Calculated properties

Q: What does DFT (r2SCAN) give for YTaB4 (P6/mmm)?
A: The total magnetic moment per atom is 0.00 μ_B/atom.

Task: estimate the r2SCAN, of the electrons alone, at long wavelengths result for zinc tetracyanoplatinate (P42/mcm, tetragonal).
Answer: refraction index 1.637 and double refraction 0.133

Q: What does r2SCAN+rVV10 give for Sr2Ag2I (R-3m)?
A: The total magnetic moment per atom is 0.00 μ_B/atom.

Task: estimate the hybrid DFT (HSE06) result for Zn3SiO5 (R3m, rhombohedral).
Answer: total magnetic moment per atom 0.00 μ_B/atom

Q: What does derived from strained cells' stresses (r2SCAN) give for LiSrBi (P63/mmc) (temperature: 600, bands: hse06, carriers: electrons, doping: 19)?
A: The longitudinal speed of sound is 3.5 km/s.

Task: estimate the DFT (r2SCAN) result for Mg3Ag12Cd3Al2 (R32).
Answer: lowest zone-center optical phonon frequency 47 1/cm and ω_max(Γ) without LO-TO splitting 286 1/cm

Q: What does r2SCAN+U give for KCoO2 (R-3m, rhombohedral) (temperature: 300)?
A: The largest principal value of the r2SCAN+U BTE lattice thermal conductivity tensor at 300 K is 40.87 W m⁻¹ K⁻¹, the lattice thermal conductivity along the least conductive direction at 300 K (BTE, r2SCAN+U) is 15.92 W m⁻¹ K⁻¹, the ratio of κph along the most conductive direction to that along the least conductive (300 K, Boltzmann equation, r²SCAN+U) is 2.57, the orientation-averaged κph at 300 K with all elements monoisotopic (Boltzmann transport, r2SCAN with a Hubbard U correction) is 33.27 W m⁻¹ K⁻¹, the average frequency-normalised phonon broadening at 300 K from r2SCAN+U Boltzmann transport calculations is 0.6 % and the off-diagonal share of the phonon thermal conductivity at 300 K in an r2SCAN+U BTE calculation is 0.0 %.

Q: What does rev-vdW-DF2 give for GeCl3 (R-3, rhombohedral)?
A: The calculated bandgap energy is 3.18 eV.

Task: estimate the r2SCAN+rVV10 result for half-Heusler ScNiBi.
Answer: ΔHf -0.71 eV/atom

Task: estimate the r2SCAN, averaged at 300 K result for Mn2SeS (Pmmn, orthorhombic).
Answer: mean hole effective mass mh* 0.43 m₀

Task: estimate the r2SCAN+rVV10 with independent particles and HSE06's gap, where absorption reaches 1 per μm result for Mg2P2Se6 (R-3, rhombohedral) (remark: 0.42 eV above the gap).
Answer: photon energy at α = 1 × 10⁴ cm⁻¹ 3.43 eV

Task: estimate the DFT (r2SCAN) result for Tc4CoAl2Ge (P4/mmm, tetragonal) (remark: the magnetic order is undecided).
Answer: maximum on-site magnetic moment 0.67 μB, volume magnetization μ0M 0.00 T, absolute spin polarisation at the Fermi level 0.0 % and lowest energy among non-FM spin configurations, referenced to FM -1.3 meV per magnetic atom

Q: What does PET-MAD, anharmonic (SCPH), static frequency at 300 K, on a structure that the potential relaxed and DFT didn't give for chalcopyrite BeSnAs2 (temperature: 300)?
A: The static frequency of the lowest Γ-point optical phonon at 300 K from SCPH with a machine-learned potential is 87 1/cm.

Task: estimate the Boltzmann equation in PET-MAD, on a structure that the potential relaxed and DFT didn't result for sodium lanthanum sulfide (R-3m, rhombohedral) (temperature: 300).
Answer: MLIP-BTE ⟨κ_lat⟩ at 300 K 2.82 W m⁻¹ K⁻¹, κL along the highest-κL direction (BTE, MLIP, 300 K) 3.40 W m⁻¹ K⁻¹, lowest directional lattice thermal conductivity at 300 K from the Boltzmann transport equation with a machine-learning interatomic potential 1.65 W m⁻¹ K⁻¹, MLIP-based Boltzmann-transport lattice thermal conductivity anisotropy (highest/lowest direction) at 300 K 2.06, orientation-averaged phonon thermal conductivity at 300 K excluding phonon-isotope scattering (BTE with MLIP force constants) 2.82 W m⁻¹ K⁻¹ and average phonon linewidth-to-frequency ratio at 300 K from the Boltzmann transport equation with a machine-learned interatomic potential 3.0 %

Task: estimate the r2SCAN+rVV10 result for CsBaBi (Pnma, orthorhombic).
Answer: calculated dE_g/d ln V -2.61 eV, dE_g/dP 155.6 meV per GPa and calculated volume deformation potential of the minimum direct band gap -2.61 eV

Task: estimate the DFT (PBEsol) result for ZrNb2MoN4 (P-6m2, hexagonal).
Answer: electron-phonon-coupling-weighted log-average phonon energy 33.0 meV, clean-limit London penetration depth 78 nm, ξ_clean 1627 nm and λ × mean-squared phonon energy 630 meV²